Computed values

r2SCAN+SOC predicts that a Nb atom occupying a Hf lattice site (NbHf) in full-Heusler HfNi2Sn (space group #225) (1 out of 8) has a density of states N(E) averaged over approximately EF ± 0.4 eV of 0.480 states/eV per atom.